Computed values

According to ωB97M-V//r2SCAN+rVV10, the reaction Zr(CH3COO)4* → Zr vacancy + Zr(CH3COO)4(g) at a top Zr atom (originally bonded to 6 F) on β-ZrF4 (100) surface (cell area 1.54 nm²) (remark: not checked against measurements; a state may be metastable) has a desorption energy of the etch product of 4.62 eV.

At the r2SCAN+rVV10 level, the reaction Al(THF)* + 3 F* → AlF3(THF)(g) at the added Al atom (originally bonded to 5 F) on α-AlF3(01-12) with one added AlF3 unit (1.92 nm² cell) (remark: not checked against measurements; a state may be metastable) shows a desorption energy of the etch product of 2.86 eV.

According to rev-vdW-DF2//r2SCAN+rVV10, the reaction Zr(PEt3)2* + 4 F* → Zr vacancy + ZrF4(PEt3)2(g) at a top Zr atom (originally bonded to 6 F; already out on the surface, 6.4 Å from its lattice site) on fluorinated (-111) facet of m-ZrO2 carrying 18.0 F per square nanometre (reconstructed surface, 1.33 nm² cell) (remark: not checked against measurements; crowded by its periodic images; the surface has many rebuilt forms, and lower ones may exist; the surface is metastable, as it has a lower form) has a desorption energy of the etch product of 3.50 eV.

According to HSE06-D3(BJ)//r2SCAN+rVV10, the reaction YH3* → Y vacancy + YH3(g) at a top Y atom (originally bonded to 3 O and 3 F) on fluorinated bixbyite Y2O3(111) with 3.1 F/nm² (cell area 1.94 nm²) (remark: not checked against measurements) has a desorption energy of the etch product of 8.78 eV.

At the rev-vdW-DF2//r2SCAN+rVV10 level, the reaction Mn(OH)2* → Mn vacancy + Mn(OH)2(g) at a top Mn atom (originally bonded to 5 Cl) on MnCl2(10-14) (1.58 nm² cell) (remark: not checked against measurements) shows a desorption energy of the etch product of 3.07 eV.